First-principles data

When the gas-phase ion-pair formation e⁻ + Y(vinyl)3 → Y(vinyl)2⁺ + C2H3⁻ + e⁻ is calculated with PBE0-D3(BJ)//ωB97X-D3(BJ) (remark: not checked against measurements), the thermodynamic energy threshold E_thr at 0 K is 8.13 eV.